When the Re–Tl pair (neutral atoms, isolated) (lowest electronic state found, classical scattering by the repulsive part of the potential, Tl striking Re at rest, by laboratory energy) is calculated with scalar-relativistic r²SCAN (remark: not checked against measurements), the Sn at 210 eV is 623 eV Å², the Sn at 629 eV is 1220 eV Å², the Sn at 2098 eV is 2400 eV Å² and the Sn at 6293 eV is 4210 eV Å².